DFT results

The neutral point defect Be_Si in orthorhombic beryllium silicon nitride (supercell size: 32 atoms) was studied in PBEsol (remark: doubtful: the moment doesn't fit the electron count, so bands are partly filled on this k-mesh), where its cell spin magnetic moment equals 0.531 Bohr magnetons and its largest atomic spin magnetic moment equals 0.122 Bohr magnetons.
Within PBEsol, MgPbP2 (space group I-42d) is found to have a hole effective mass (harmonic mean over directions) of 0.157 m0, an arithmetic mean of the Voigt and Reuss shear moduli of 21.98 GPa, a polycrystalline Young's modulus (Hill) of 57.96 GPa, a second-order elastic constant C11 of 70.12 GPa, a second-order elastic constant C12 of 44.26 GPa and a second-order elastic constant C13 of 44.37 GPa.